Computed values

Formula & Symmetry & System & Theory & Result \\
\hline
PdTa2Se2S4 & C2/m & evaluated at temperature T = 300 K & r2SCAN+rVV10 & median mean free path (MFP) of heat-conducting phonons 120 nm; median phonon group velocity (heat-carrying modes) 2.8 km s⁻¹; median τ_ph (heat carriers) 38 ps \\
SnGa4O7 & Pmn21 & - & r2SCAN & ⟨ħω_LO⟩ 55 meV \\
BaSe2 & C2/c & - & r2SCAN & hole polaron binding energy (Fröhlich model) 46 meV; Fröhlich binding energy for electrons 20 meV \\
SbO2 & Pnna & CB electrons & HSE06 + spin-orbit coupling & Seebeck coefficient α for a doping density of 1e+18/cm³ at 300 K -523 μV/K; Seebeck coefficient α for a doping density of 1e+19/cm³ at 300 K -326 μV/K; Seebeck coefficient α for a doping density of 1e+20/cm³ at 300 K -142 μV/K; Seebeck coefficient α for a doping density of 1e+21/cm³ at 300 K -32 μV/K \\